compound  symmetry  case  functional  remark  result
amorphous indium zinc oxide with an atomic In:Zn ratio of 1:5  -  Zn atom (bonded to 4 O; to 5 O without the defect; 3.03 Å from the defect) at interstitial H (charge +1; as a hydroxyl; nearest metals Zn at 2.2 Å, Zn at 2.4 Å, Zn at 2.5 Å, Zn at 2.6 Å and Zn at 3.0 Å)  r²SCAN  not checked against measurements; a learned potential made the glass; includes a lasting rearrangement of the glass; without the cell's charged background, about 0.2 eV higher per unit of positive charge; with the core hole its sign may differ  initial-state Zn 1s core-level binding energy shift relative to the Zn average in the defect-free film -0.17 eV; defect-induced initial-state shift in the Zn 1s binding energy of the same atom -0.08 eV
amorphous InGaZnO4 quenched at 3 K/ps  -  O atom (neighbours Ga at 1.84 Å (which has 4 O), Zn at 1.94 Å (3 O), In at 2.19 Å (5 O), In at 2.50 Å (5 O); H at 2.25 Å; 2.25 Å from the defect) at an O vacancy holding one H (charge -1; as H on metal; the missing O was bonded to 2 In and 1 Zn; nearest metals In at 1.8 Å, In at 1.9 Å, Zn at 2.2 Å, Ga at 3.3 Å and Zn at 3.5 Å)  LAK ΔSCF on r2SCAN geometries  not checked against measurements; a learned potential made the glass; it may ionize in a larger cell; metals trap two of the electrons, and in HSE06 such forms are almost never as stable as charge +1; without the cell's charged background, about 0.2 eV higher per unit of positive charge  O 1s chemical shift in binding energy, referenced to the average of all O sites in the defect-free film -0.27 eV
hexagonal La2O3  P-3m1  Si on La's site next to Zr on La's site, in its lowest form at each charge  HSE06  not checked against measurements  min eig(P_ij), elastic dipole tensor, q = +2, E_F − E_VBM = 0 (positive for expansion) -19.8 eV; intermediate principal value of the elastic dipole tensor (positive = expansive) for charge state +2, Fermi level at the VBM -16.1 eV; maximum eigenvalue of the elastic dipole tensor P_ij for q = +2 and E_F = E_VBM (positive = expansive) 4.7 eV
Si3N4(10-10) (β), bare then modified, 2 N ⟶ 3 O at 6.0 nm⁻²  -  recoil ejection of Si from the surface, Si atom 2.42 Å below the topmost atom, with 4 Si-O bonds to the surface, recoil along the outward surface normal, 1.32 nm² cell, 0 K  r²SCAN  -  mean silicon-oxygen bond length to the surface before the kick 1.62 Å; Bader partial charge on the recoil silicon atom before it is kicked 3.24 e; pre-recoil average Bader net charge of the oxygen atoms bonded to it -1.63 e
amorphous indium gallium oxide with an atomic In:Ga ratio of 3:1  -  O atom (bonded to 2 In and 1 Ga; 3.06 Å from the defect) at interstitial H (charge +1; as a hydroxyl; nearest metals Ga at 2.2 Å, In at 2.6 Å, In at 3.0 Å, Ga at 3.1 Å and In at 3.2 Å)  r²SCAN  such values missed their lab check; a learned potential made the glass  ¹⁷O C_Q 5.39 MHz; EFG asymmetry parameter η 0.35
wurtzite AlN  P63mc  Zn on Al's site next to interstitial H, charge -1, spin 1/2, about Cs symmetry, nucleus: Al with 4 N at 1.84 to 1.91 Å, 3.9 Å from the atom with the most spin, mean of 2 alike  HSE06  this charge is never the stable one; the isotropic part lacks core polarization  smallest-magnitude principal value of the ²⁷Al hyperfine tensor 34.5 MHz; intermediate-magnitude principal value of the ²⁷Al hyperfine tensor 34.6 MHz; largest-magnitude principal value of the ²⁷Al hyperfine tensor 45.1 MHz
Al–F scission in adsorbed Al(CH3CH(CH2)CH3)3F yielding surface-bound Al(CH3CH(CH2)CH3)3 and F fragments on Al/Ru-terminated RuAl(110)  -  -  harmonic transition-state theory on RPBE//rev-vdW-DF2  -  log10 of the forward rate constant in s⁻¹ at 200 °C 3.5; log10 of the forward rate constant in s⁻¹ at 300 °C 5.0; log10 of the forward rate constant in s⁻¹ at 400 °C 6.1; log10 of the reverse reaction rate per site in s⁻¹ at unit coverages and 300 °C 4.7
amorphous indium gallium oxide with an atomic In:Ga ratio of 1:5  -  O atom (neighbours Ga at 1.89 Å (which has 3 O), Ga at 1.90 Å (4 O), Ga at 1.92 Å (4 O); 2.17 Å from the defect) at an O vacancy holding one H (charge 0; as H on metal; the missing O was bonded to 1 In and 2 Ga; nearest metals Ga at 1.7 Å, In at 1.9 Å, Ga at 2.3 Å, Ga at 3.3 Å and In at 3.4 Å)  LAK on r2SCAN geometries  not checked against measurements; a learned potential made the glass; this form is never the stable one in HSE06  Fermi contact coupling A_iso of ¹⁷O -88.0 MHz; smallest-magnitude ¹⁷O A-tensor principal component -79.0 MHz; intermediate-magnitude principal value of the ¹⁷O hyperfine tensor -79.0 MHz; principal value of A(¹⁷O) with the largest magnitude -107 MHz
gaseous GaMe2(PH3)  -  name: dimethyl(phosphine)gallium  ωB97M-V//ωB97X-D3(BJ)  -  Ga 4p character of the added electron's orbital in the dissociated anion 33 %; Ga 4s character of the added electron's orbital in the dissociated anion 30 %; C 2p character of the added electron's orbital in the dissociated anion 16 %; H 1s character of the added electron's orbital in the dissociated anion 6 %; C 2s character of the added electron's orbital in the dissociated anion 4 %; excess-electron MO character beyond the occupied free-atom AO shells in the dissociated anion 8 %
amorphous indium zinc oxide with an atomic In:Zn ratio of 1:2  -  Zn atom (bonded to 5 O; 3.71 Å from the defect) at interstitial H (charge +1; as a hydroxyl; nearest metals Zn at 2.3 Å, Zn at 2.5 Å, In at 2.7 Å, In at 2.7 Å and In at 2.7 Å)  HSE06 on r2SCAN geometries  such values missed their lab check; a learned potential made the glass  ⁶⁷Zn quadrupole coupling constant (C_Q) -16.2 MHz
IrSi  Pnma  silver diffusion via vacancies, Ir sublattice, paired with V_Ir, lattice parameters b < a < c  RPBE on r2SCAN geometries  not checked against measurements; an upper bound; activation energies built on it missed their lab check  activation energy for migration in the [010] direction 2.91 eV; upper-bound migration barrier for diffusion in the (001) plane 3.11 eV; upper limit on the migration energy for diffusion in all three dimensions 3.14 eV; highest saddle-point energy for solute jumps, relative to the most stable solute–vacancy pair 2.27 eV
GaN  P63mc  N PKA, B4 (wurtzite) structure, knock-on atom with 4 bonds to Ga, 192-atom box at 0 K, knock-on direction [-0.79 -0.21 1 -0.34], 40° from aiming at a first neighbour, Ga atom at forward distance 1.5 Å and lateral offset 1.2 Å, one simulation with 42.8 eV initial kinetic energy  HSE06 on r2SCAN geometries  not checked against measurements  stored energy of the relaxed damage 7.91 eV